Q: What does r2SCAN meta-GGA give for amorphous Fe61B28Ta11 (remark: a learned potential made the glass)?
A: The density (d) is 8.892 g/cc, the average coordination number is 12.0, the average distance between bonded atoms is 2.472 Å and the ΔE_form is -0.0402 eV/atom.

Q: What does r2SCAN meta-GGA give for a-(In₂O₃)₀.₅₆₂(SnO₂)₀.₃₄₄(ZnO)₀.₀₉₄ (remark: a learned potential made the glass)?
A: The static dielectric constant is 15.9.

Q: What does r²SCAN with HSE06's shift give for a-Si₀.₄₂Al₀.₂₃Ba₀.₂₃Sr₀.₁₂O₀.₇₀₅N₀.₅₅₄ (remark: a learned potential made the glass)?
A: The calculated Eg (Tauc) is 4.16 eV and the n (λ = 633 nm) is 1.859.

Task: estimate the r²SCAN with HSE06's shift result for a-Si₀.₆₆Al₀.₁₇Y₀.₁₇O₀.₇₅N₀.₇₂ (remark: a learned potential made the glass).
Answer: calculated Eg (Tauc) 4.66 eV and n (λ = 633 nm) 1.895

Task: estimate the r2SCAN meta-GGA result for amorphous Sn44Al35In21 oxide (remark: a learned potential made the glass).
Answer: static dielectric constant 12.4

Q: What does r²SCAN+rVV10 give for amorphous Al67Li20Ti13 oxide (remark: a learned potential made the glass)?
A: The density (d) is 3.077 g/cc, the Young's modulus of elasticity is 136 GPa, the mean coordination of the cations is 4.58, the average distance between bonded atoms is 1.863 Å and the ΔE_form is -3.12 eV/atom.

Task: estimate the r²SCAN with HSE06's shift result for a-As₁₉Sb₂₁Te₂₅Se₃₅ (remark: a learned potential made the glass).
Answer: n (λ = 1550 nm) 3.721

Q: What does r²SCAN+D3 give for amorphous Ge14Sb9Se77 (remark: a learned potential made the glass)?
A: The energy of formation per atom is -0.0895 eV/atom.